Computed values

Sb₄AsTe₇ (space group P-3m1, No. 164)
functional: vdW-DF3-opt2
crystallographic density D_x: 6.43 g cm⁻³
energy relative to competing phases: 36 meV atom⁻¹
DOS at the Fermi level: 0.49 per eV per atom

(CS₂)(S₁₂) (space group R-3m, No. 166)
functional: HSE06
calculated electronic band gap: 3.34 eV

pyrochlore Sm₂Ti₂O₇
functional: r2SCAN+rVV10
crystallographic density D_x: 6.34 g cm⁻³
energy relative to competing phases: 28 meV atom⁻¹

NaSi₂N₃ (space group Cmc2₁, No. 36), (010) surface
functional: r2SCAN+rVV10
surface energy per unit area: 2.05 J/m2

Sm2BeGa2O7 (space group P-421m), (221) surface
functional: r2SCAN
surface energy per unit area: 1.50 J/m2

Ba₂MnI₆ (space group P2₁/c, No. 14)
functional: r2SCAN+U+rVV10
calculated minimum direct band gap: 3.49 eV
bandgap calculated with spin–orbit coupling (SOC): 3.26 eV

Ag₂BeSnTe₄ (space group I-42m, No. 121), Cl interstitial defect (Clᵢ)
functional: r2SCAN+rVV10
remark: with the framework broken
E_bind (single Cl interstitial): 0.24 eV

ScTa3O9 (space group C2/c)
functional: r2SCAN+rVV10
K_0: 28 GPa

Tb3NiSi2 (space group Pnma)
functional: r2SCAN
remark: 4f moments left out; the magnetic order is undecided
highest magnetic moment on any atom: 0.09 μ_B
magnetization: 0.08 T
modulus of the electron spin polarization P(E_F): 18 %

NbPd₂Pt (space group I4/mmm, No. 139)
functional: r2SCAN
crystallographic density D_x: 13.49 g cm⁻³
energy relative to competing phases: 18 meV atom⁻¹
energy of cohesion: 5.62 eV per atom
DOS at the Fermi level: 0.49 per eV per atom

BaAg2O2 (space group I41/amd)
functional: HSE06
calculated minimum direct band gap: 3.07 eV

ZrNiZn₄ (space group Pmma, No. 51), (001) surface
functional: RPBE
remark: on the Ni side of (001), C next to Ni and Zr, O to Zr
RPBE activation energy for CO₂* dissociation: 0.91 eV
RPBE energy of the CO₂ dissociation transition state relative to the gas-phase molecule and clean surface: -0.30 eV